Task: estimate the DFT-r2SCAN result for CsNbCl6 in R-3m.
Answer: formation energy per atom -1.8 eV atom⁻¹

Task: estimate the AM05 result for rhombohedral Sc2CoAlO6 in R3.
Answer: direction-averaged hole mass m_h (harmonic mean) 3.863 m₀

Q: What does evGW0@r2SCAN give for trigonal BaCaAg2As2 in P-3m1?
A: The computed VBM–CBM gap is 0.3 eV.

Q: What does SCAN+rVV10 give for Sc3Sb2Te in C2/c?
A: The DOS within ~0.4 eV of E_F is 0.429 states/eV per atom.

Task: estimate the DFT-PBEsol result for orthorhombic SrV2O5 in Pmmn.
Answer: volume per atom 13 Å³/atom

Task: estimate the DFT-HSE06 result for L12 Ni3Fe in Pm-3m (+4.5% isotropic strain within the (111) plane).
Answer: net spin moment 1.5 μ_B/atom
Experiment gives unstrained Ni3Fe (Cu3Au type, Pm-3m) a saturation moment per atom of 1.2 μB (0 K, ordered state).

Q: What does DFT-r2SCAN give for AgYPo2 in R-3m?
A: The volume per atom is 32 Å³/atom.

Q: What does DFT-PBEsol give for triclinic MgCdHg2Se4 in P-1 (-2.4% isotropic strain within the (010) plane)?
A: The direction-averaged hole mass m_h (harmonic mean) is 0.501 m₀, the strain energy is 4.729 meV atom⁻¹ and the average in-plane normal stress (+ tensile, − compressive) is -1.235 GPa.

Task: estimate the r2SCAN-L result for tetragonal LuPt3Ge in P4mm.
Answer: formation energy per atom -0.9 eV atom⁻¹

Q: What does DFT-HSE06 give for trigonal RuCu3Al6 in P3m1?
A: The volume per atom is 15 Å³/atom.

Task: estimate the DFT-PBEsol result for Tl2CuCl2Br2 in I4/mmm (+2% biaxial strain in the (110) plane).
Answer: volume per atom 27 Å³/atom

Task: estimate the r2SCAN+D3(BJ) result for orthorhombic HfPtO4 in Cmmm (relaxed from Cmmm).
Answer: energy per atom referenced to the I41md structure -18.60 meV atom⁻¹

Q: What does WC give for trigonal CaMn2Sb2 in P-3m1 (remark: not the ground state; doubtful)?
A: The volume per atom is 25 Å³/atom.

Task: estimate the EAM (force field) result for hexagonal Ti2CoAl3 in P63/mmc (remark: doubtful: it relaxed to a cell whose proportions differ from the given one's by over 8%).
Answer: G_Hill 25.15 GPa, VRH Young's modulus 69.23 GPa, elastic stiffness coefficient c11 128.5 GPa, elastic stiffness coefficient c12 72.89 GPa, elastic stiffness coefficient c13 77.54 GPa and elastic stiffness coefficient c33 125.8 GPa

Task: estimate the DFT-PBEsol result for β-MnO2 in P42/mnm.
Answer: a 4.376 Å, lattice parameter c 2.831 Å, D_calc 5.325 g/cm3 and ⟨d_NN⟩ 1.867 Å
Experimentally, MnO2 (P42/mnm) has a = 4.39, c = 2.87 Å (pyrolusite (β, rutile type)) and a density of 5.03 g/cm³ (β).

Q: What does MACE-MPA-0 (machine-learned potential) give for trigonal NaLi2LuP2 in P-3m1 (remark: without LO-TO splitting)?
A: The maximum zone-center phonon frequency (no LO-TO splitting) is 457 cm⁻¹.

Task: estimate the DFT (LDA) result for tetragonal LiTaPt2 in P4/mmm.
Answer: computed VBM–CBM gap 0.0 eV

Q: What does optB86b-vdW give for orthorhombic PdCu4Mg3Zn in Fmm2?
A: The DOS within ~0.2 eV of E_F is 0.312 states/eV per atom.

Q: What does LAK give for Cs2ScI5 in P4/mmm (+0.75% uniaxial strain along [001]) (remark: doubtful)?
A: The direction-averaged hole mass m_h (harmonic mean) is 0.891 m₀.

Task: estimate the DFT-PBEsol result for Nb2TiTaC4 in P3m1.
Answer: computed VBM–CBM gap 0.0 eV

Task: estimate the DFT-r2SCAN result for tetragonal Ti2CrIr2NiIn2 in P-4m2 (remark: doubtful).
Answer: DOS within ~0.2 eV of E_F 0.467 states/eV per atom, electron spin polarization in an energy window around E_F 58.89 %, elastic stiffness coefficient c11 264.5 GPa, elastic stiffness coefficient c12 75.44 GPa, elastic stiffness coefficient c13 153.1 GPa and elastic stiffness coefficient c33 214.9 GPa

Q: What does DFT-PBEsol give for orthorhombic Zr2TiV6Mn3 in Immm?
A: The computed VBM–CBM gap is 0.0 eV.

Task: estimate the mBJ result for monoclinic Mg3SnSi2O8 in C2/m (-2% isotropic strain within the (100) plane).
Answer: computed minimum direct band gap 3.435 eV

Task: estimate the DFT-r2SCAN result for tetragonal CaPt2AlSn in P4/nmm (+2% strain applied along the [110] axis).
Answer: DOS within ~0.2 eV of E_F 0.512 states/eV per atom, strain energy 0.329 meV atom⁻¹ and uniaxial stress (+ tensile, − compressive) 0.402 GPa